{"formula": "La2AgZn3", "sg": "Cm", "xc": "SG4", "V/N [Å^3/atom]": 22}